Computed values

DFT (PBE) predicts that Sn substituting for Al (site 1 of 3) in Al6P2NAs3 (P31m) (1 in 18) has a substitution energy E_sub of 2.28 eV.
PBE+D3(BJ) gives the Cl_{Se} defect (next to 3 Mo) in MoTaS2Se2 (P3m1) (1 out of 8) a substitution energy E_sub of 0.35 eV.
r2SCAN meta-GGA gives S substituting for C (site 3 of 3) in Hf3Nb2C5 (C2/m) (1 in 15) a substitution energy E_sub of -0.29 eV.
MACE-MPA-0 (machine-learned potential) predicts that the Bi_{Mo} defect (site 2 of 2) in Mo3TiN4 (P-6m2) (1 out of 12) has a substitution energy E_sub of 5.09 eV.
DFT (PBEsol) gives the In_{Si} defect in CaF2-type nickel disilicide (1 out of 16) (remark: doubtful: it includes the strain energy of another functional's geometry) a substitution energy E_sub of 1.11 eV.
DFT (PBEsol) gives Ni substituting for Cu in stannite Cu2MnSnS4 (I-42m) (1 in 8) a substitution energy E_sub of 0.19 eV.
PET-OMat-S (machine-learned potential) gives the Pb_{Sn} defect in SnCo2V (Fm-3m) (1 out of 8) a substitution energy E_sub of 1.52 eV.
rev-vdW-DF2 predicts that the I_{Te} defect (site 3 of 3) in tsumoite (bismuth monotelluride) (1 out of 18) (remark: doubtful: it includes the strain energy of another functional's geometry) has a substitution energy E_sub of -0.01 eV.
DFT (PBE) gives Mg substituting for Au in K3Au3Sb2 (R-3m) (1 in 12) (remark: doubtful) a substitution energy E_sub of 0.16 eV.
PET-OMAD-S (machine-learned potential) gives the Ti_{Sc} defect in Au2Sc (I4/mmm) (1 out of 9) a substitution energy E_sub of 1.08 eV.
DFT (PBEsol) predicts that As substituting for Se in Mg2SSe (P-4m2) (1 in 8) has a substitution energy E_sub of 3.06 eV.
DFT-LDA predicts that the B_{N} defect (site 2 of 3) in Hf3CN2 (P2/m) (1 out of 8) (remark: doubtful: it includes the strain energy of another functional's geometry) has a substitution energy E_sub of 3.43 eV.